titanium silicon carbide (P63/mmc), In incorporated on the Si sublattice; optB86b-vdW on r2SCAN geometries (remark: not checked against measurements); In impurity formation energy, referenced to bulk In and bulk Si: 0.97 eV
substitutional Ti on Al sites at the RuAl(110)/3C-SiC(111) interface (Si-terminated SiC), solute occupying an Al site 3.1 Å from the interface plane, one per 1.64 nm², surface cells matched 13:20, rotated by 16.1°, SiC strained 0.8% and -1.3%; r²SCAN (remark: not checked against measurements; an idealized interface, with no sites tried inside the SiC; the host has moments that may be an artifact); ΔE_seg from a substitutional site in bulk RuAl (negative = attractive): -0.04 eV
tetragonal Y:HfO2 (space group P42/nmc) with 12.5% Y on the cation sublattice, 3.12% compensating vacancies on the O sublattice and sequential dopant filling of adjacent cation layers perpendicular to the polar phase's c axis, unstrained Hf28Y4O62 supercell; r2SCAN+rVV10 (remark: this method missed its lab check; a more distorted form of the stress-free polar phase is lower; the tetragonal cell is distorted, and is tetragonal only on average); relative energy (polar Pca2_1 phase = 0): -28.4 meV per formula unit
C on Hf's site near the interface of amorphous HfO2 on amorphous SiO2, 0.1 Å into the amorphous SiO2 from interface 2, at a site bonded to 7 O; HISS (remark: one site in one model; a metastable level in HSE06; includes a wider rearrangement of the stack; involves a charge at which the stack's own anions bond to each other; not converged with the cell's size; its depth differs with its charge; the same calculation in HSE06 missed its lab check); E_t − E_v (+2/+1), a-HfO2: 2.21 eV
anatase TiO2 (I41/amd), Zn on Ti's site, net spin 2 μB at charge +2 and 1 μB at charge +1; r²SCAN (remark: the same atoms are lower as another defect; one charge would lose its carrier to a band; the host also self-traps holes; such energies were too low in their lab check); vertical absorption energy for exciting a valence band electron to the defect at charge +2: 0.97 eV
the gas-phase dissociative ionization e⁻ + CoCp(C4H6) → CoCp⁺ + 1,3-C4H6 + 2 e⁻, ligand: butadiene; ωB97M-V//ωB97X-D3(BJ) (remark: not checked against measurements); minimum energy thermochemically required for the reaction at 0 K: 8.89 eV
gallium nitride, Ag incorporated on the Ga sublattice, +1 charge state, S = 3/2, near-C3v symmetry; HSE; net unpaired spin on all silver atoms combined: 0.54 electrons; net unpaired spin on all gallium atoms combined: -0.02 electrons; net unpaired spin on all nitrogen atoms combined: 2.48 electrons
Si substituting for Mo at the coincidence interface of tetragonal MoSi2(110) with Si-terminated 3C-SiC(111), substituting on the most compressed Mo site, one antisite atom per 0.71 nm², matched at 4:9 surface cells, rotated by 0.1°, SiC strained by -2% and -2.3%; r²SCAN (remark: not checked against measurements; an idealized interface, with no sites tried inside the SiC); ΔE_seg from a substitutional site in bulk MoSi2 (negative = attractive): -1.34 eV